Calculated properties

When Ir adatom at a close-packed Cu(100) step is calculated with GGA-PBEsol (remark: the same calculation in r2SCAN+rVV10 missed its lab check on barriers; the adatom is metastable, as it's lower once it enters or rearranges the surface), the hopping barrier on the upper terrace is 1.208 eV, the hopping barrier along the step's foot is 0.599 eV, the barrier for descending the step by a hop, from its upper edge is 2.048 eV, the Ehrlich-Schwoebel barrier by a hop (descent saddle less terrace saddle) is 0.831 eV, the barrier for descending the step by exchange, from its upper edge is 0.466 eV and the Ehrlich-Schwoebel barrier by exchange (descent saddle less terrace saddle) is -0.751 eV.
We ran GGA-PBEsol on an isolated ruthenium adatom at an A step on Ru(0001) (remark: the same calculation in r2SCAN+rVV10 missed its lab check on barriers) and found that its hopping barrier on the upper terrace is 0.681 eV, its hopping barrier along the step's foot is 1.250 eV, its barrier for descending the step by a hop, from its upper edge is 1.083 eV, its Ehrlich-Schwoebel barrier by a hop (descent saddle less terrace saddle) is 0.518 eV, its barrier for descending the step by exchange, from its upper edge is 0.596 eV and its Ehrlich-Schwoebel barrier by exchange (descent saddle less terrace saddle) is 0.031 eV.
We ran GGA-PBEsol on a single Ir adatom at an A-type step on Ir(111) with Bi in every other edge site (remark: the same calculation in r2SCAN+rVV10 missed its lab check on barriers; the adatom is metastable, as it's lower once it enters or rearranges the surface; it may sink or react before it hops; the added element's arrangement is assumed) and found that its hopping barrier on the upper terrace is 0.361 eV and its hopping barrier along the step's foot is 0.806 eV.